{"compound": "reaction Ir(cod)(Cp)* + O* → Ir(cyclo[CCHCHCHCH])(cod)* + OH* on Ir(211) precovered with 7.7 O per nm²", "system": "1.82 nm² cell, cod: 1,5-cyclooctadiene", "method": "r²SCAN+rVV10//rev-vdW-DF2", "remark": "the same calculation in rev-vdW-DF2 missed its lab check on clean surfaces' barriers; the barrier may be too low, as DFT didn't follow the whole path", "E_act vs. separately adsorbed reactants [eV]": 0.78}
{"compound": "the reaction CHCHCCHCHCHO* + O* → CHCHCCHCHCO* + OH* on Rh(100)", "method": "RPBE//rev-vdW-DF2", "E_act vs. separately adsorbed reactants [eV]": 1.00}
{"compound": "reaction Ru(dmpd)2* + H* → Ru(dmpd)* + Hdmpd* on Ru(0001)", "system": "Hdmpd: 2,4-dimethyl-1,3-pentadiene, dmpd: 2,4-dimethylpentadienyl", "method": "RPBE//rev-vdW-DF2", "remark": "the path may rise further; the barrier may be far too high, as the path may not begin at the reactant's lowest pose; only an estimate, as no saddle converged", "E_act vs. separately adsorbed reactants [eV]": 0.66}